Calculations on a normal Si–O bond near the interface of SiO2 with the polar faces of Al0.25Ga0.75N (1.6 Å into the amorphous SiO2 from interface 1, the metal face, (0001), of Al0.25Ga0.75N against SiO2, total charge 0, reaction: Si-O + H2O → Si-OH + H-O) with RPBE (remark: one path at one site in one model; may include a change elsewhere in the stack; not checked against measurements) yield an energy of the initial state relative to the neutral site alone and H2O in the gas of -0.25 eV, an energy of the transition state relative to the neutral site alone and H2O in the gas of 1.60 eV and an energy of the final state relative to the neutral site alone and H2O in the gas of -1.44 eV.
With RPBE, we obtain for a regular Hf-O bond near the interface of HfO2 on Si(001) (1.7 Å into the amorphous HfO2 from interface 1, the upper (001) face of Si against HfO2, total charge 0, reaction: among the atoms of Hf-O + H2O, a step that breaks Si-O, Hf-O and O-H and forms Si-O, Si-O and O-H) (remark: one path at one site in one model; not checked against measurements) an energy of the initial state relative to the neutral site alone and H2O in the gas of 0.99 eV and an energy of the final state relative to the neutral site alone and H2O in the gas of 2.32 eV.
With RPBE, we obtain for V_O near the SiO2/Ge(001) interface (0.5 Å into the amorphous SiO2 from interface 1, total charge 0, reaction: Si-Ge + H2O → Si-OH + H-Ge) (remark: one path at one site in one model; may include a change elsewhere in the stack; not checked against measurements) an energy of the initial state relative to the neutral site alone and H2O in the gas of 0.09 eV and an energy of the final state relative to the neutral site alone and H2O in the gas of 0.40 eV.